First-principles data

Crystal & System & Theory & Remark & Result \\
\hline
gaseous ZrOF2 & name: difluorooxozirconium & ωB97M-V//ωB97X-D3(BJ) & not checked against measurements & first vertical ionization energy 11.34 eV; IP_ad 10.46 eV; E(neutral) − E(anion) with both at the neutral equilibrium geometry 1.41 eV; electron affinity E(optimized neutral) − E(optimized anion) 1.54 eV; E(neutral) − E(anion) at the anion's equilibrium geometry 1.67 eV \\
gaseous BN & name: boron mononitride & ωB97M-V//ωB97X-D3(BJ) & not checked against measurements & first vertical ionization energy 11.43 eV; E(neutral) − E(anion) with both at the neutral equilibrium geometry 2.87 eV; E(neutral) − E(anion) at the anion's equilibrium geometry 3.00 eV \\
gaseous WHF & name: fluorohydridotungsten & B2GP-PLYP-D3(BJ)//ωB97X-D3(BJ) & not checked against measurements & first vertical ionization energy 8.44 eV; IP_ad 8.24 eV \\
gaseous ZrCl3(Me-amd) & name: trichloro(N,N'-dimethylacetamidinato)zirconium & PBE0-D3(BJ)//ωB97X-D3(BJ) & not checked against measurements & first vertical ionization energy 8.51 eV; IP_ad 8.07 eV; E(neutral) − E(anion) with both at the neutral equilibrium geometry 0.51 eV; electron affinity E(optimized neutral) − E(optimized anion) 0.81 eV; E(neutral) − E(anion) at the anion's equilibrium geometry 1.14 eV \\
gaseous SnH3(NiPr2) & name: (diisopropylamido)trihydridotin & r2SCAN-D4//ωB97X-D3(BJ) & not checked against measurements & first vertical ionization energy 7.32 eV; IP_ad 6.88 eV \\
gaseous InO2 & name: indium dioxide & CCSD(T)//ωB97X-D3(BJ) & not checked against measurements & first vertical ionization energy 9.98 eV; E(neutral) − E(anion) with both at the neutral equilibrium geometry 3.58 eV; electron affinity E(optimized neutral) − E(optimized anion) 3.70 eV; E(neutral) − E(anion) at the anion's equilibrium geometry 3.79 eV \\
gaseous As(NCO)3 & name: tris(isocyanato)arsine & B2GP-PLYP-D3(BJ)//ωB97X-D3(BJ) & not checked against measurements & first vertical ionization energy 10.53 eV; IP_ad 9.90 eV; electron affinity E(optimized neutral) − E(optimized anion) 1.67 eV; E(neutral) − E(anion) at the anion's equilibrium geometry 3.83 eV \\
gaseous AlEt & name: ethylaluminium & CCSD(T)//ωB97X-D3(BJ) & - & first vertical ionization energy 7.66 eV; IP_ad 7.57 eV \\
gaseous InHEt & name: ethylhydridoindium & CCSD(T)//ωB97X-D3(BJ) & not checked against measurements & first vertical ionization energy 7.00 eV; IP_ad 6.14 eV; E(neutral) − E(anion) with both at the neutral equilibrium geometry 0.92 eV; electron affinity E(optimized neutral) − E(optimized anion) 1.35 eV; E(neutral) − E(anion) at the anion's equilibrium geometry 1.60 eV \\
gaseous WHCl4 & name: tetrachlorohydridotungsten & r2SCAN-D4//ωB97X-D3(BJ) & not checked against measurements & first vertical ionization energy 8.11 eV; IP_ad 7.94 eV; E(neutral) − E(anion) with both at the neutral equilibrium geometry 2.25 eV; electron affinity E(optimized neutral) − E(optimized anion) 2.91 eV; E(neutral) − E(anion) at the anion's equilibrium geometry 3.30 eV \\
gaseous MoOF & name: fluorooxomolybdenum & B2GP-PLYP-D3(BJ)//ωB97X-D3(BJ) & not checked against measurements & first vertical ionization energy 8.52 eV; IP_ad 8.42 eV; E(neutral) − E(anion) with both at the neutral equilibrium geometry 1.22 eV; electron affinity E(optimized neutral) − E(optimized anion) 1.29 eV; E(neutral) − E(anion) at the anion's equilibrium geometry 1.31 eV \\
gaseous GeEt3 & name: triethylgermanium & CCSD(T)//ωB97X-D3(BJ) & not checked against measurements & first vertical ionization energy 7.06 eV; IP_ad 6.11 eV; E(neutral) − E(anion) with both at the neutral equilibrium geometry 0.66 eV; electron affinity E(optimized neutral) − E(optimized anion) 1.35 eV; E(neutral) − E(anion) at the anion's equilibrium geometry 1.85 eV \\
gaseous SiEtCl3 & name: trichloro(ethyl)silane & B2GP-PLYP-D3(BJ)//ωB97X-D3(BJ) & not checked against measurements & first vertical ionization energy 11.09 eV; IP_ad 10.11 eV; E(neutral) − E(anion) at the anion's equilibrium geometry 2.45 eV \\
gaseous BOCl2 & name: dichlorooxoboron & r2SCAN-D4//ωB97X-D3(BJ) & not checked against measurements; not a one-electron transition, so may not be a spectrum's first strong band & first vertical ionization energy 11.83 eV \\
gaseous AlMe2(OSiMe3) & name: dimethyl(trimethylsiloxo)aluminium & B2GP-PLYP-D3(BJ)//ωB97X-D3(BJ) & not checked against measurements & first vertical ionization energy 9.63 eV; IP_ad 8.89 eV \\
gaseous TaCl2Br & name: bromodichlorotantalum & ωB97M-V//ωB97X-D3(BJ) & not checked against measurements; a ground state's spin is unsure & first vertical ionization energy 7.75 eV; IP_ad 7.46 eV; E(neutral) − E(anion) with both at the neutral equilibrium geometry 1.39 eV; electron affinity E(optimized neutral) − E(optimized anion) 1.53 eV \\
gaseous ReF4 & name: rhenium tetrafluoride & PBE0-D3(BJ)//ωB97X-D3(BJ) & not checked against measurements & first vertical ionization energy 10.94 eV; IP_ad 9.74 eV; E(neutral) − E(anion) with both at the neutral equilibrium geometry 2.79 eV \\
gaseous CF & name: carbon monofluoride & r2SCAN-D4//ωB97X-D3(BJ) & not checked against measurements & first vertical ionization energy 9.85 eV; E(neutral) − E(anion) with both at the neutral equilibrium geometry 0.38 eV; E(neutral) − E(anion) at the anion's equilibrium geometry 1.04 eV \\
gaseous SiH3(NC4H8) & name: (pyrrolidino)silane & r2SCAN-D4//ωB97X-D3(BJ) & not checked against measurements & first vertical ionization energy 8.12 eV; IP_ad 7.50 eV \\
gaseous SnO2 & name: tin dioxide & r2SCAN-D4//ωB97X-D3(BJ) & not checked against measurements & first vertical ionization energy 10.66 eV; IP_ad 10.65 eV; E(neutral) − E(anion) with both at the neutral equilibrium geometry 1.31 eV; electron affinity E(optimized neutral) − E(optimized anion) 2.40 eV; E(neutral) − E(anion) at the anion's equilibrium geometry 3.08 eV \\
gaseous IrCp(CO)(PMe3) & name: carbonyl(cyclopentadienyl)(trimethylphosphine)iridium & ωB97M-V//ωB97X-D3(BJ) & not checked against measurements & first vertical ionization energy 6.58 eV; IP_ad 6.25 eV \\
gaseous MoCp2 & name: bis(cyclopentadienyl)molybdenum & PBE0-D3(BJ)//ωB97X-D3(BJ) & - & first vertical ionization energy 5.87 eV; IP_ad 5.81 eV \\
gaseous GeMeBr3 & name: tribromo(methyl)germane & PBE0-D3(BJ)//ωB97X-D3(BJ) & not checked against measurements & first vertical ionization energy 10.11 eV; IP_ad 9.74 eV; E(neutral) − E(anion) with both at the neutral equilibrium geometry 0.42 eV; electron affinity E(optimized neutral) − E(optimized anion) 1.64 eV; E(neutral) − E(anion) at the anion's equilibrium geometry 3.01 eV \\
gaseous tBuF & name: tert-butyl fluoride & PBE0-D3(BJ)//ωB97X-D3(BJ) & - & first vertical ionization energy 11.25 eV; IP_ad 10.25 eV \\
gaseous CrI3 & name: chromium triiodide & PBE0-D3(BJ)//ωB97X-D3(BJ) & not checked against measurements; includes a large, rough spin-orbit shift & first vertical ionization energy 8.87 eV \\
gaseous SnCl3(OCH2CF3) & name: trichloro(2,2,2-trifluoroethoxo)tin & B2GP-PLYP-D3(BJ)//ωB97X-D3(BJ) & not checked against measurements & first vertical ionization energy 11.51 eV; IP_ad 10.60 eV; E(neutral) − E(anion) with both at the neutral equilibrium geometry 1.17 eV; electron affinity E(optimized neutral) − E(optimized anion) 2.54 eV; E(neutral) − E(anion) at the anion's equilibrium geometry 3.91 eV \\
gaseous AlMe3(NMe3) & name: trimethyl(trimethylamine)aluminium & ωB97M-V//ωB97X-D3(BJ) & not checked against measurements & first vertical ionization energy 8.85 eV; IP_ad 7.83 eV \\
gaseous PbCl4 & name: lead tetrachloride & PBE0-D3(BJ)//ωB97X-D3(BJ) & not checked against measurements & first vertical ionization energy 11.59 eV; IP_ad 10.87 eV; E(neutral) − E(anion) with both at the neutral equilibrium geometry 2.85 eV; electron affinity E(optimized neutral) − E(optimized anion) 3.81 eV; E(neutral) − E(anion) at the anion's equilibrium geometry 4.39 eV \\
gaseous AsH(CF3) & name: hydrido(trifluoromethyl)arsenic & PBE0-D3(BJ)//ωB97X-D3(BJ) & not checked against measurements & first vertical ionization energy 9.90 eV; adiabatic IP (cation undergoes rearrangement) 8.87 eV; E(neutral) − E(anion) with both at the neutral equilibrium geometry 1.72 eV; electron affinity E(optimized neutral) − E(optimized anion) 1.84 eV; E(neutral) − E(anion) at the anion's equilibrium geometry 1.96 eV \\
gaseous Ti(OEt)4 & name: tetraethoxotitanium & r2SCAN-D4//ωB97X-D3(BJ) & not checked against measurements & first vertical ionization energy 8.53 eV; IP_ad 8.27 eV; electron affinity E(optimized neutral) − E(optimized anion) 0.08 eV; E(neutral) − E(anion) at the anion's equilibrium geometry 0.74 eV \\
gaseous Ga(SiH3)3 & name: tris(silyl)gallium & CCSD(T)//ωB97X-D3(BJ) & not checked against measurements & first vertical ionization energy 9.13 eV; IP_ad 8.29 eV; E(neutral) − E(anion) with both at the neutral equilibrium geometry 1.19 eV; electron affinity E(optimized neutral) − E(optimized anion) 1.46 eV; E(neutral) − E(anion) at the anion's equilibrium geometry 1.98 eV \\
gaseous SeHF & name: fluorohydridoselenium & CCSD(T)//ωB97X-D3(BJ) & not checked against measurements & first vertical ionization energy 9.95 eV; IP_ad 9.86 eV; E(neutral) − E(anion) with both at the neutral equilibrium geometry 0.08 eV; E(neutral) − E(anion) at the anion's equilibrium geometry 2.46 eV \\